Calculated properties

AM05 run on Cs2HfBrI5 in I4mm, #107, neutral H interstitial (H_{i}), calculated in a cell of 36 atoms (remark: doubtful) finished: net spin magnetization integrated over the cell = 1 Bohr magnetons
hybrid DFT (HSE06) run on Ba2P7Br in P21/m, #11, neutral vacant P site (Va_{P}) (site 5 of 5), calculated in a cell of 40 atoms (remark: doubtful) finished: calculated width of the largest electronic gap close to E_F = 0.812 eV
OFR2 run on TiAg2Al9 in P4/mmm, #123, neutral vacant Al site (Va_{Al}) (site 1 of 4), calculated in a cell of 48 atoms finished: DOS within ~0.4 eV of E_F = 0.399 states/eV per atom
PET-OMat-S (machine-learned potential) run on ScVO3(11-20) in R-3, #148, 10.3-Å-thick slab finished: surface energy per unit area = 1.38 J m⁻²
DFT (PBEsol) run on Gd2CuS2Te2O14 in P-1, neutral O vacancy (site 7 of 7), 42-atom cell finished: net spin magnetization integrated over the cell = 30 Bohr magnetons, max. atomic spin moment m_s = 6.878 Bohr magnetons
r²SCAN-L run on TiNbCo6 in Fm-3m, #225, Hf atom occupying a Ti lattice site (Hf_{Ti}), site fraction 1/4 finished: DOS within ~0.4 eV of E_F = 1.132 states/eV per atom
PBEsol+D3(BJ) run on BaSr2Ca3 in P4/mmm, #123, neutral N interstitial (N_{i}), calculated in a cell of 24 atoms finished: DOS within ~0.4 eV of E_F = 1.390 states/eV per atom
PET-OMat-S (machine-learned potential) run on Ti4Hf2Ir4Co2Al3Ga in Fmm2, #42 (remark: doubtful: it relaxed to a cell whose proportions differ from the given one's by over 8%) finished: ΔE_f = -0.66 eV per atom
DFT (r2SCAN) run on Mg4PdAg2Sn in R-3m, #166 finished: lattice parameter along the a axis = 4.687 Å, unit-cell parameter c = 23.52 Å
PET-OMAD-S (machine-learned potential) run on Hf2Ta3Mo3C8 in P1, #1, neutral Mo-on-Ta antisite (Mo_{Ta}) (site 2 of 3), 32-atom simulation cell, with respect to the elemental phases finished: ΔE_f = 1.63 eV
DFT (r2SCAN) run on Si3Ge2Sn in Pmm2, #25, neutral vacant Si site (Va_{Si}) (site 3 of 6), calculated in a cell of 24 atoms finished: calculated energy gap between occupied and unoccupied states = 0.000 eV
DFT (PBEsol) run on MgCe2Ni2(100) in P4/mbm, #127, 3.7-Å-thick slab finished: mean nearest-neighbour distance = 2.505 Å, slab thickness between the outermost nuclei = 3.039 Å, smallest interatomic separation = 2.430 Å
r²SCAN+D3(BJ)-ATM run on Hf3ZrS5Te3 in P3m1, #156, neutral Te-on-S antisite (Te_{S}) (site 1 of 5), 48-atom simulation cell, with respect to the elemental phases (remark: doubtful: it includes the strain energy of another functional's geometry) finished: ΔE_f = 1.44 eV
AM05 run on Ba4Bi2S in C2/m, #12, neutral vacant S site (Va_{S}), 28-atom simulation cell, with respect to the elemental phases (remark: doubtful: it includes the strain energy of another functional's geometry) finished: ΔE_f = 4.91 eV
PET-OMat-S (machine-learned potential) run on L12 Ni3Sn in Pm-3m, Ta substituting for Sn, 1 in 8 finished: ΔE_sub = -0.82 eV
hybrid DFT (HSE06) run on BaIrSbO6(11-20) in P312, #149, 10.6-Å-thick slab finished: surface energy per unit area = 0.85 J m⁻²
DFT (r2SCAN) run on LaRhGa5 in P4/mmm, neutral B interstitial, 28-atom cell, from the pure elements finished: ΔE_f = 0.66 eV
DFT (PBEsol) run on CaCu2O3 in Pmmn finished: ΔE_f = -1.42 eV per atom
mBEEF run on Sc2NO in R-3m, #166, neutral vacant Sc site (Va_{Sc}), calculated in a cell of 28 atoms finished: DOS within ~0.4 eV of E_F = 0.234 states/eV per atom
vdW-DF2 run on Pt3SeS5, Al atom occupying a Pt lattice site (Al_{Pt}) (next to 6 S) in a sheet, site fraction 1/9 finished: net spin magnetization integrated over the cell = 1 Bohr magnetons, max. atomic spin moment m_s = 0.123 Bohr magnetons
DFT-LDA run on MoSSe in Pmmn, #59 finished: calculated minimum direct energy gap = 1.350 eV
BLYP run on SnHgS2 in P-3m1, #164, Pb atom occupying a Sn lattice site (Pb_{Sn}), site fraction 1/9 (remark: doubtful: it includes the strain energy of another functional's geometry) finished: ΔE_sub = 1.00 eV
SCAN+rVV10 run on VNiP in P-62m, #189, neutral vacant vanadium site (Va_{V}), calculated in a cell of 27 atoms finished: DOS within ~0.4 eV of E_F = 0.758 states/eV per atom
AM05+U run on WMo3P6As2 in Cm, #8, Ge atom occupying a P lattice site (Ge_{P}) (site 2 of 6), site fraction 1/18 finished: DOS within ~0.4 eV of E_F = 0.213 states/eV per atom
AM05 run on Zn3PBrI2 in Pm finished: calculated width of the largest electronic gap close to E_F = 1.701 eV, calculated energy gap between occupied and unoccupied states = 1.701 eV
rVV10 run on γ-InSe in R3m, Au substituting for In (site 2 of 2), 1 in 14 finished: calculated energy gap between occupied and unoccupied states = 0.000 eV
HSE06+D3(BJ) run on PoSbI in C2/m, #12 finished: calculated width of the largest electronic gap close to E_F = 0.884 eV, calculated energy gap between occupied and unoccupied states = 0.884 eV
DFT (r2SCAN) run on rock-salt tin selenide, neutral vacant Sn site (Va_{Sn}), in the tin-rich limit, using a cell of 32 atoms (remark: doubtful) finished: ΔE_f = 0.60 eV
MACE-MPA-0 (machine-learned potential) run on WCoNi2Si5(11-20) in P3m1, #156, 5.6-Å-thick slab finished: surface energy per unit area = 1.42 J m⁻²
r²SCAN+rVV10 run on SrSnGeO5 in C2/c, #15, Bi atom occupying a Ge lattice site (Bi_{Ge}), site fraction 1/4 finished: ΔE_sub = 4.21 eV
DFT (r2SCAN) run on LaCo2SiP in I4mm, #107 finished: v_t (polycrystal) = 3.428 km s⁻¹, Debye temperature derived from elastic moduli = 449.9 K
HISS run on Ba2MnB2O6(010) in C2/m, #12, 8.0-Å-thick slab (remark: not the ground state) finished: total magnetic moment per atom = 0.45 μB/atom